According to r2SCAN meta-GGA, ZrIn₂Tl₂Te₄ in No. 2 has an enthalpy of mixing ΔH_mix from the C2/m end members Tl₄ZrTe₄ and In₄ZrTe₄ of -4.080 meV per atom.